Calculated properties

Task: estimate the DFT-LDA result for the (10-10) surface plane of Pd2IrTe6 (space group P-31m) (6.2 Å thick film) (remark: doubtful: it includes the strain energy of another functional's geometry).
Answer: surface energy σ 0.9 J m⁻²

Task: estimate the PET-OMAD-S (machine-learned potential) result for the (110) surface of MgPdAu6 (space group Fmmm) (7.0 Å film).
Answer: surface energy σ 1.0 J m⁻²

Task: estimate the DFT (r2SCAN) result for the (100) surface of LaRhNiGa2 (space group P4/nmm) (4.3 Å film).
Answer: surface energy σ 1.2 J m⁻²

As measured, Ga (Cmce) has a mean surface energy of 0.77 J/m² (293 K).
Task: estimate the DFT (PBEsol) result for the (110) surface plane of Ga (space group Cmcm) (10.5 Å thick film).
Answer: surface energy σ 0.6 J m⁻²

Q: What does DFT (r2SCAN) give for the (110) surface plane of Bi2Sn2Au3 (space group C2/m) (8.1 Å thick film)?
A: The surface energy σ is 0.5 J m⁻².

Task: estimate the TM result for the (110) surface plane of Ni3PtCo (space group I4mm) (7.3 Å thick film) (remark: doubtful: it includes the strain energy of another functional's geometry).
Answer: surface energy σ 2.7 J m⁻²

Q: What does DFT (PBEsol) give for the (10-10) surface plane of Cu2Au7 (space group P-62m) (20.0 Å thick film)?
A: The surface energy σ is 1.3 J m⁻².

Task: estimate the rSCAN result for the (100) surface plane of GeSc2Te4 (space group I-4m2) (5.8 Å thick film) (remark: doubtful: it includes the strain energy of another functional's geometry).
Answer: surface energy σ 0.2 J m⁻²

Task: estimate the DFT (r2SCAN) result for the (001) surface of KAs (space group P212121) (11.5 Å film).
Answer: surface energy σ 0.2 J m⁻²

Task: estimate the DFT (PBEsol) result for the (11-20) surface plane of Ga2Fe3 (space group R-3m) (8.1 Å thick film).
Answer: surface energy σ 2.0 J m⁻²

Task: estimate the SG4 result for the (100) surface plane of Al2InNP2 (space group Imm2) (5.6 Å thick film) (remark: doubtful: it includes the strain energy of another functional's geometry).
Answer: surface energy σ 1.0 J m⁻²

Task: estimate the DFT (r2SCAN) result for the (001) surface plane of YLaGe3 (space group Cmcm) (8.0 Å thick film).
Answer: surface energy σ 0.9 J m⁻²

Task: estimate the DFT (PBEsol) result for the (110) surface plane of La5CS4 (space group I4/m) (19.3 Å thick film).
Answer: surface energy σ 0.8 J m⁻²

Q: What does EAM (force field) give for the (101) surface plane of Al5Cu (space group P4/mmm) (5.4 Å thick film)?
A: The surface energy σ is 1.2 J m⁻².

Task: estimate the DFT (PBEsol) result for the (010) surface plane of Ba4SbS2 (space group Cmcm) (14.6 Å thick film).
Answer: surface energy σ 0.5 J m⁻²

Q: What does SCAN+rVV10 give for the (100) surface of HfZrSn2S8 (space group I-4m2) (12.5 Å film) (remark: doubtful: it includes the strain energy of another functional's geometry)?
A: The surface energy σ is 0.4 J m⁻².